Simulation summary

At the RPBE ΔSCF on r2SCAN+rVV10 geometries level, a C atom (in C4H10Al; bonded to 2 H, C and Al) of reacted AlEt3 (split into C4H10Al (on Ni) and C2H5 (on Si)) on bare NiSi (010) substrate (Pnma axes, b < a, c) (adsorbate coverage of 0.89 per nm²) (remark: not checked against measurements; the thin slab distorts; the surface is metastable, as it has a lower form; other products may be lower) shows a core-level C 1s binding-energy shift (relative to C bonded to 2 H, C and Al in gaseous AlEt3, after adding the adsorbate-free surface's work function) of -1.06 eV.

At the RPBE ΔSCF on r2SCAN+rVV10 geometries level, a C atom (in C6H6, which has no bond to the surface; bonded to H and 2 C; one of 6 alike) of reacted Mo(C6H6)2 (split into C6H6Mo (on O and Ru) and C6H6 (with no bond to the surface)) on (2×2)-O/Ru(0001) (0.25 ML, hcp hollow) (adsorbate coverage of 0.99 per nm²) (remark: not checked against measurements; other products may be lower; a charge-transfer final state, so the main line may lie higher) shows a core-level C 1s binding-energy shift (relative to C bonded to H, 2 C and Mo in gaseous Mo(C6H6)2, after adding the adsorbate-free surface's work function) of -0.49 eV.

According to PBEsol ΔSCF on r2SCAN+rVV10 geometries, a C atom (bonded to 3 H and C; one of 4 alike) of intact adsorbed Zr(NEtMe)4 on clean (0001) face of Al2O3 in the alpha phase (adsorbate coverage of 0.73 per nm²) (remark: not checked against measurements) has a core-level C 1s binding-energy shift (relative to C bonded to 3 H and C in gaseous Zr(NEtMe)4) of -0.17 eV.

According to PBEsol ΔSCF on r2SCAN+rVV10 geometries, a C atom (in a molecule with no bond to the surface; bonded to 2 H and 2 C; one of 2 alike) of intact adsorbed BuSH on SiO2(101) (α-cristobalite, single SiOH: 4.9 nm⁻²) (adsorbate coverage of 0.61 per nm²) (remark: not checked against measurements) has a core-level C 1s binding-energy shift (relative to C bonded to 2 H and 2 C in gaseous BuSH, 1.52 and 1.53 Å from its heavy neighbours) of -0.50 eV.